Simulation summary

According to r2SCAN ΔSCF on HSE06 geometries, a Si atom (bonded to 1 H at 1.49 Å and 3 Si at 2.28 to 2.34 Å; 2.1 Å into the Si from the interface) in a stack of (110)Si/SiO2 structure (model no. 2) (remark: atoms' shifts narrowly missed their lab check; one small model of the interface; the frozen core made Si's shifts 12% too large in test molecules) has a core-level Si 2p binding-energy shift (relative to the mean line inside the Si) of -0.02 eV.